Simulation summary

1. NbPS [Immm], (001) surface, 12.0 Å film: r²SCAN density of states within about 0.2 eV of the Fermi level 0.284 states/eV per atom
2. fluorite-type platinum dialuminide [Fm-3m], (110) face, thickness t = 4.2 Å: GGA-PBEsol density of states within about 0.2 eV of the Fermi level 0.796 states/eV per atom
3. HfZrS2Te2 [Pm], sheet, 1 layer: PBE+D3(BJ) (remark: doubtful) density of states within about 0.2 eV of the Fermi level 0.201 states/eV per atom
4. Hf2ZrMoC4 [C2/m], (010) face, thickness t = 8.1 Å: GGA-PBEsol density of states within about 0.2 eV of the Fermi level 0.340 states/eV per atom
5. 2H-tantalum disulfide [P63/mmc], two-dimensional crystal, 3-layer: PBE+D3(BJ) density of states within about 0.2 eV of the Fermi level 0.746 states/eV per atom
6. YB2 (yttrium diboride), slab model of the (11-20) surface, thickness: approx. 12 Å: GGA-PBEsol density of states within about 0.2 eV of the Fermi level 0.372 states/eV per atom
7. HfZrWN3 [Imm2]: DFT-LDA density of states within about 0.2 eV of the Fermi level 0.289 states/eV per atom
8. CaGa2 [P63/mmc]: GGA-PBE density of states within about 0.2 eV of the Fermi level 0.140 states/eV per atom
9. TaNi2 [I4/mmm], (110) surface, 11.2 Å film: GGA-PBEsol density of states within about 0.2 eV of the Fermi level 0.582 states/eV per atom
10. Ni2GeSi [Pmn21], (100) surface, 8.5 Å film: GGA-PBE density of states within about 0.2 eV of the Fermi level 0.473 states/eV per atom
11. Cd (cadmium) [I4/mmm], (001) face, thickness t = 7.2 Å: DFT-LDA density of states within about 0.2 eV of the Fermi level 0.406 states/eV per atom
12. HfW [Pm-3m], (110) surface, 14.0 Å film: r²SCAN density of states within about 0.2 eV of the Fermi level 1.368 states/eV per atom
13. W2Mo [I4/mmm], (001) surface, 4.7 Å film: GGA-PBEsol density of states within about 0.2 eV of the Fermi level 1.960 states/eV per atom
14. VCoB2 [I-4m2]: GGA-PBEsol density of states within about 0.2 eV of the Fermi level 0.498 states/eV per atom
15. Mg3Sn, slab model of the (0001) surface, thickness: approx. 10 Å: GGA-PBEsol density of states within about 0.2 eV of the Fermi level 0.361 states/eV per atom
16. AuGaSTe [R3m]: GGA-PBE density of states within about 0.2 eV of the Fermi level 0.130 states/eV per atom
17. WMo3 [C2/m]: rev-vdW-DF2 density of states within about 0.2 eV of the Fermi level 0.562 states/eV per atom
18. 1T-TiSe2 [P-3m1], sheet, 2 layers: r²SCAN+D3(BJ) density of states within about 0.2 eV of the Fermi level 0.233 states/eV per atom
19. Cu3Si, (100) film, about 7 Å thick, with Ag for the outermost Cu: GGA-PBEsol density of states within about 0.2 eV of the Fermi level 0.360 states/eV per atom
20. GaVC2 [P3m1]: GGA-PBEsol density of states within about 0.2 eV of the Fermi level 0.275 states/eV per atom
21. epsilon-FeSi-type nickel monosilicide, (001) face, thickness t = 6.7 Å: DFT-LDA density of states within about 0.2 eV of the Fermi level 0.371 states/eV per atom
22. Co (cobalt) [Fm-3m], (001) face, thickness t = 5.3 Å: PW91 density of states within about 0.2 eV of the Fermi level 1.486 states/eV per atom, spin polarisation near the Fermi level -78.85 %, largest spin moment on one atom 1.873 μB
23. TaSn2S5Se [Cm]: PBE+D3(BJ) density of states within about 0.2 eV of the Fermi level 0.215 states/eV per atom, shear modulus (Hill average) 20.31 GPa, Young's modulus (Hill average) 51.09 GPa
24. Ni6MoSi6 [P6/mmm], (10-11) surface, 3.7 Å film: GGA-PBE density of states within about 0.2 eV of the Fermi level 0.600 states/eV per atom